{"formula": "MnC6O6N2H6S2F6", "sg": "P-1", "case": "(021) surface, ending in ON over F, from the bulk band edges", "xc": "hybrid DFT (HSE06)", "conduction band minimum below the vacuum level [eV]": 1.91}
{"formula": "Cu2O4Y(111) surface", "sg": "No. 15", "case": "outermost layer O, subsurface O and YO, from the bulk band edges", "xc": "hybrid DFT (HSE06)", "conduction band minimum below the vacuum level [eV]": 4.43}
{"formula": "Ca5(BO3)3F", "sg": "Cm", "case": "interstitial F", "xc": "r2SCAN with HSE06 band edges", "remark": "further charges may be stable", "number of singly occupied orbitals in the 0 charge state": 1, "number of singly occupied orbitals in the -1 charge state": 0.00}
{"formula": "dolomite-type B2CaO6Sn(10-14) surface", "case": "outermost layer O, subsurface O and B, from the bulk band edges", "xc": "hybrid DFT (HSE06)", "conduction band minimum below the vacuum level [eV]": 2.40}
{"formula": "GaHoPd(001) surface", "sg": "No. 62", "case": "outermost layer Ho, subsurface Pd", "xc": "DFT (r2SCAN)", "azimuthally averaged tensile surface stress [N/m]": 1.8}
{"formula": "monoclinic LaO4Ta(100) surface", "case": "outermost layer O, subsurface LaO", "xc": "DFT (r2SCAN)", "azimuthally averaged tensile surface stress [N/m]": -0.2}
{"formula": "ordered Ga0.5Al0.5F3", "sg": "No. 148", "case": "O at the F position", "xc": "hybrid DFT (HSE06)", "donor level (0/1+) above Ev [eV]": 1.91, "donor level (0/1+) below Ec [eV]": 7.01, "acceptor level (1-/0) above Ev [eV]": 4.98, "acceptor level (1-/0) below Ec [eV]": 3.94}
{"formula": "NdRh2Si2(001) surface", "sg": "No. 139", "case": "outermost layer Nd, subsurface Si", "xc": "DFT (r2SCAN)", "work function Φ [eV]": 2.60}
{"formula": "O12P4RbTm", "sg": "No. 14", "case": "Ba at the Rb position, in the growth environment that most promotes this defect", "xc": "r2SCAN with HSE06 band edges", "formation energy at the VBM for charge state +1 [eV]": -3.08, "formation energy at the VBM for charge state 0 [eV]": 3.32, "formation energy at the VBM for charge state -1 [eV]": 8.29}
{"formula": "catamarcaite Cu6GeS8W(10-11) surface", "case": "outermost layer 4 S, subsurface Cu2S2, from the bulk band edges", "xc": "hybrid DFT (HSE06)", "conduction band minimum below the vacuum level [eV]": 3.96}
{"formula": "Rb3Mn2Cl7", "sg": "I4/mmm", "case": "(101) surface, ending in half a plane of Cl over MnCl, Cl and Rb, from the bulk band edges", "xc": "hybrid DFT (HSE06)", "conduction band minimum below the vacuum level [eV]": 1.70}
{"formula": "BBaF2GaO3", "sg": "No. 176", "case": "O-on-F antisite defect, in the growth environment that most promotes this defect", "xc": "r2SCAN with HSE06 band edges", "formation energy at the VBM for charge state +2 [eV]": -0.25, "formation energy at the VBM for charge state +1 [eV]": 0.14, "formation energy at the VBM for charge state 0 [eV]": 1.77, "formation energy at the VBM for charge state -1 [eV]": 4.46}
{"formula": "Ga10La2Ni(101) surface", "sg": "No. 139", "case": "outermost layer Ga, subsurface Ga, Ga, Ga and La", "xc": "DFT (r2SCAN)", "perpendicular relaxation of the outermost gallium atoms away from the slab's central plane [Å]": -0.21}
{"formula": "Zn2MoO4(SeO3)", "sg": "P21", "case": "(101) surface, ending in O over O, Se (out of MoOSe), MoO (out of MoOSe), 2 O, ZnO2 and Zn", "xc": "DFT (r2SCAN)", "perpendicular relaxation of the outermost oxygen atoms away from the slab's central plane [Å]": -0.13}
{"formula": "H4Rb2Zn", "sg": "No. 62", "case": "In at the Zn position", "xc": "r2SCAN with HSE06 band edges", "E_ZPL (hole capture, initial charge 0) [eV]": 3.80, "lattice relaxation energy for hole capture by the 0 charge state [eV]": 1.65, "average phonon energy ⟨ħω⟩ for hole trapping at a defect of charge 0 [meV]": 93, "classical barrier ΔEb for non-radiative hole capture in the 0 charge state [eV]": 0.70, "Eem (radiative h⁺ capture, initial charge 0) [eV]": 2.15, "photoluminescence linewidth at 300 K for recombination of a valence-band hole with the defect in charge state 0 [eV]": 0.95}
{"formula": "ordered ZnSn0.5Si0.5As2", "sg": "No. 82", "case": "Ce at the Zn position, Wyckoff site 2c, atomic coordinates 0, 0.5, 0.25", "xc": "r2SCAN with HSE06 band edges", "remark": "further charges may be stable", "E_ZPL (hole capture, initial charge -1) [eV]": 1.18, "lattice relaxation energy for hole capture by the -1 charge state [eV]": 0.95, "average phonon energy ⟨ħω⟩ for hole trapping at a defect of charge -1 [meV]": 10, "lower bound on the Huang–Rhys factor S for hole capture in charge state -1": 97.6, "classical barrier ΔEb for non-radiative hole capture in the -1 charge state [eV]": 0.01}
{"formula": "AgPS(011) surface", "sg": "No. 62", "case": "outermost layer Ag, subsurface P, from the bulk band edges", "xc": "hybrid DFT (HSE06)", "valence band maximum below the vacuum level [eV]": 5.46}
{"formula": "Cu2S2Tl(101) surface", "sg": "No. 139", "case": "outermost layer half a layer of Tl, subsurface Cu", "xc": "DFT (r2SCAN)", "azimuthally averaged tensile surface stress [N/m]": -0.1}
{"formula": "Ca2IrLa", "sg": "No. 38", "xc": "r2SCAN+rVV10", "shortest La–Ir distance [Å]": 2.90, "shortest Ca–Ir distance [Å]": 2.93}
{"formula": "ordered Mg0.25Hg0.25Cd0.5Se", "sg": "No. 121", "case": "In at the Cd position", "xc": "hybrid DFT (HSE06)", "donor level (0/1+) above Ev [eV]": 1.59, "donor level (0/1+) below Ec [eV]": 0.01}
{"formula": "BiSc(BO3)2", "sg": "R-3", "case": "Sn on Bi's site", "xc": "r2SCAN with HSE06 band edges", "zero-phonon transition energy for electron capture by the q = 0 defect [eV]": 2.75, "structural relaxation energy after a defect of charge 0 captures an electron [eV]": 1.31, "⟨ħω⟩ (e⁻ capture, initial q = 0) [meV]": 67, "Huang–Rhys factor S (lower bound, electron capture, q = 0)": 19.5, "classical nonradiative multiphonon (NMP) barrier for electron capture in charge state 0 [eV]": 0.39, "free-to-bound emission peak (radiative electron capture, initial q = 0) [eV]": 1.44}
{"formula": "ordered MgBr0.5Cl1.5", "sg": "No. 166", "case": "Cl self-interstitial", "xc": "DD-RSH-CAM", "donor level (0/1+) above Ev [eV]": 2.98, "donor level (0/1+) below Ec [eV]": 5.44, "acceptor level (1-/0) above Ev [eV]": 3.57, "acceptor level (1-/0) below Ec [eV]": 4.85}
{"formula": "AlBa2InO5(0001) surface", "sg": "No. 194", "case": "outermost layer Al, subsurface 3 O, from the bulk band edges", "xc": "hybrid DFT (HSE06)", "conduction band minimum below the vacuum level [eV]": 1.90}
{"formula": "rutile SnO2", "sg": "P42/mnm", "case": "Sb on Sn's site next to a vacancy of Sn", "xc": "hybrid DFT (HSE06)", "remark": "Sb_Sn–v_Sn can rearrange into a lower defect", "total magnetic moment in charge state -2 [μ_B]": 1, "total magnetic moment in charge state -3 [μ_B]": 0}